| Crystal | Symmetry | Theory | Remark | Result |
|---|---|---|---|---|
| rhombohedral UPa3Rb3N8 | No. 166 | r2SCAN meta-GGA | - | m_e* (∥ ab) 6.9 m₀; m_e* along c 2.9 m₀ |
| orthorhombic AlCsBr4 | No. 62 | r2SCAN+rVV10 | - | formation energy per atom -1.63 eV per atom |
| triclinic IrAgAc2O8 | No. 2 | r2SCAN meta-GGA | - | number of electrons in occupied 4d states per Ag atom 9.1; occupied Ag 4d band center relative to the Fermi level -4.69 eV; number of electrons in occupied 6d states per Ac atom 1.0; occupied Ac 6d band center relative to the Fermi level -3.25 eV; number of electrons in occupied 5f states per Ac atom 0.4; occupied Ac 5f band center relative to the Fermi level -2.72 eV |
| cubic TiCu6GeSe8 | No. 216 | r2SCAN meta-GGA | metallic, and in good metals electrons carry most of the heat | ratio of bulk modulus to shear modulus 4.54; speed of longitudinal sound waves 4.09 km s⁻¹; transverse elastic wave velocity v_t 1.69 km s⁻¹; v_m 1.91 km s⁻¹; θ_D 205 K; minimum lattice thermal conductivity 0.54 W m-1 K-1 |
| orthorhombic TaMg2N3 | No. 36 | r2SCAN meta-GGA | - | rate of change of the band gap with pressure -4.8 meV/GPa; computed dE_g/d ln V 0.61 eV; computed hydrostatic deformation potential of the lowest direct gap (dE/d ln V) -0.06 eV; hydrostatic bulk modulus 127 GPa |
| Sr3Ga2O5Cl2 | P212121 | r2SCAN meta-GGA | - | mean atoms-in-molecules (AIM) basin volume for Sr 18.1 Å3; mean atoms-in-molecules (AIM) basin volume for Ga 9.2 Å3; mean atoms-in-molecules (AIM) basin volume for O 16.5 Å3; mean atoms-in-molecules (AIM) basin volume for Cl 32.0 Å3 |
| Ti6AuGa | Pm-3 | r2SCAN meta-GGA | - | Ti 3d contribution to N(E_F) in states per eV per Ti atom 1.16; Au 5d contribution to N(E_F) in states per eV per Au atom 0.088; Ga 4s contribution to N(E_F) in states per eV per Ga atom 0.023; Ga 4p contribution to N(E_F) in states per eV per Ga atom 0.19 |
| tetragonal Au2AgCa3 | No. 123 | r2SCAN meta-GGA | - | elastic shear modulus 19.3 GPa; Young's modulus (Y) 51.3 GPa; Poisson ratio (ν) 0.33; density 7.19 g/cc; hydrostatic bulk modulus 49.7 GPa; A_U 0.07 |
| monoclinic Ba6Te5Se | No. 12 | r2SCAN+rVV10 shifted to the HSE06 gap | - | n_∞ 2.31; ion-clamped dielectric constant 5.33; 589 nm refractive index 2.51; long-wavelength birefringence 0.001; optical birefringence at 589 nm 0.002; lowest photon energy with direct absorption coefficient α_dir ≥ 1 μm⁻¹ 2.70 eV |
| YAuZn2Al | Imm2 | r2SCAN meta-GGA | - | volume per atom 18.7 Å^3/atom |
| MgHfO3 | R-3 | r2SCAN meta-GGA | - | volume per atom 11.5 Å^3/atom |
| monoclinic Cu11NiCa | No. 12 | r2SCAN meta-GGA | - | number of electrons in occupied 3d states per Ni atom 9.0; occupied Ni 3d band center relative to the Fermi level -1.56 eV; number of electrons in occupied 3d states per Cu atom 9.8; occupied Cu 3d band center relative to the Fermi level -3.01 eV |
| Rb3TeS2 | P-62m | r2SCAN+rVV10 | - | NN S–S separation 2.15 Å; NN Te–Te separation 2.77 Å; shortest Rb–S distance 3.24 Å |
| monoclinic RhSc3Si3 | No. 12 | r2SCAN meta-GGA | - | shortest Rh–Si distance 2.35 Å; NN Si–Si separation 2.41 Å; shortest Sc–Si distance 2.75 Å |
| monoclinic CaSrRb2Cl6 | No. 14 | r2SCAN+rVV10 | - | mean Bader effective charge Q_B of Rb 0.87 e; mean Bader effective charge Q_B of Sr 1.62 e; mean Bader effective charge Q_B of Ca 1.60 e; mean Bader effective charge Q_B of Cl -0.83 e |
| orthorhombic Pt2PdCa2 | No. 71 | r2SCAN meta-GGA | metallic, and in good metals electrons carry most of the heat | Wiedemann–Franz electronic thermal conductivity at room temperature 43 W m-1 K-1; ratio of bulk modulus to shear modulus 2.75; speed of longitudinal sound waves 3.98 km s⁻¹; transverse elastic wave velocity v_t 1.97 km s⁻¹; v_m 2.21 km s⁻¹; θ_D 239 K; minimum lattice thermal conductivity 0.58 W m-1 K-1 |
| hexagonal AlGaTi4O2 | No. 187 | r2SCAN meta-GGA | - | resistivity–mean free path product along the worst axis 38.6 ×10⁻¹⁶ Ω m² |
| TaPd9In2 | P4/mmm | r2SCAN meta-GGA | - | elastic shear modulus 71.2 GPa; Young's modulus (Y) 188 GPa; Poisson ratio (ν) 0.32; density 12 g/cc; hydrostatic bulk modulus 176 GPa; A_U 0.41 |
| C10H6Cl6CuN2 | C2/c | r2SCAN+rVV10 | - | effective electron mass in the b direction 33 m₀ |
| monoclinic AgBO2 | No. 12 | r2SCAN meta-GGA | - | CBM effective mass 0.72 m₀ |
| orthorhombic PdPt2Ge | No. 69 | r2SCAN meta-GGA | - | shortest Pt–Ge distance 2.49 Å; shortest Pd–Ge distance 2.51 Å |
| trigonal FeMg2CaH8 | No. 164 | r2SCAN shifted to the HSE06 gap | - | index of refraction at 589 nm for light polarized perpendicular to the c-axis 2.04; index of refraction for c-polarized light (589 nm) 2.01 |
| rhombohedral TlK2RbBr6 | No. 146 | r2SCAN+rVV10 | - | valence-band hole effective mass within the ab plane 20 m₀; m_h* (∥ c) 24 m₀ |
| monoclinic Cu3FeP4O16 | No. 6 | r2SCAN+U | - | plasma frequency 1.05 eV; v_F,rms 1.88 ×10⁵ m/s; ρ_0λ product 101 ×10⁻¹⁶ Ω m²; lowest plasma frequency ω_p 0.07 eV; max. plasma freq. 1.80 eV; ρλ product along the best axis 34.3 ×10⁻¹⁶ Ω m² |
| rhombohedral ScAgLi2F6 | No. 146 | r2SCAN meta-GGA | - | number of electrons in occupied 4d states per Ag atom 10; occupied Ag 4d band center relative to the valence band maximum -0.52 eV; number of electrons in occupied 3d states per Sc atom 1.0; occupied Sc 3d band center relative to the valence band maximum -4.59 eV; number of electrons in occupied 2p states per F atom 5.7; occupied F 2p band center relative to the valence band maximum -3.87 eV |
| tetragonal TaTi8 | No. 139 | r2SCAN meta-GGA | - | electronic density of states N(E_F) with SO coupling 1.45 per eV per atom; E_coh (SOC) 4.87 eV per atom |
| La4BiTe2Se | P2/m | r2SCAN+rVV10 | - | computed electronic band gap E_g with SOC included 0.00 eV |
| monoclinic AlRa2LiS4 | No. 11 | r2SCAN+rVV10 | - | computed energy gap 2.80 eV |
| Y6MnSn2S14 | P3 | HSE06 hybrid DFT | - | computed energy gap 2.50 eV |
| V3SI7 | Cm | r2SCAN+U+rVV10 | - | V_zz at the S nucleus 0.85 ×10²¹ V/m²; EFG asymmetry parameter η at the S site 0.65; magnitude of C_Q(S) 1.43 MHz; max. NQR freq. (S) 0.764 MHz |
| monoclinic C11H17N3O3 | No. 7 | r2SCAN+rVV10 shifted to the HSE06 gap | - | n_∞ 1.72; ion-clamped dielectric constant 2.96; 589 nm refractive index 1.76; long-wavelength birefringence 0.301; optical birefringence at 589 nm 0.347; Abbe's number 24 |
| monoclinic UO6Se | No. 14 | r2SCAN meta-GGA | - | DOS effective mass m_d* of the conduction band 23 m₀; effective density of states in the conduction band at room temperature 2.9e+21 cm⁻³; gap to the next-higher conduction band 0.00 eV; hole mass 6.7 m₀; hole density-of-states effective mass 8.6 m₀; effective density of states in the valence band at room temperature 6.3e+20 cm⁻³ |